Calculated properties

- TaCu2 [Immm]: WC calculated band gap 0.0 eV
- NiAu2InBi [P3m1]: MACE-MPA-0 (machine-learned potential) bulk modulus 59 GPa
- rhombohedral Ba₂MnGa₂O₆ [R3̄m, rhombohedral], P = 5 GPa: PBEsol volume 14 Å³ per atom
- monoclinic PbZrSi₂O₇ [C2, monoclinic]: HSE06 electron effective mass 1.08 electron masses